Computed values

formula; case; functional; remark; initial-state O 1s core-level binding energy shift relative to the O average in the defect-free film [eV]; change in the atom's initial-state O 1s binding energy on introducing the defect [eV]
amorphous InGaZnO4 of low density (5.53 g/cm³); "O atom (bonded to 1 Ga and 2 Zn; 3.72 Å from the defect) at an O vacancy holding one H (charge -1; as H on metal; the missing O was bonded to 3 In and 1 Ga; nearest metals Zn at 1.4 Å, In at 1.8 Å, In at 2.3 Å, Ga at 3.0 Å and Ga at 3.5 Å)"; DFT-r2SCAN; "not checked against measurements; a learned potential made the glass; metals trap two of the electrons, and in HSE06 such forms are almost never as stable as charge +1; includes a lasting rearrangement of the glass; without the cell's charged background, about 0.2 eV higher per unit of positive charge; with the core hole its sign may differ"; -0.24; -0.18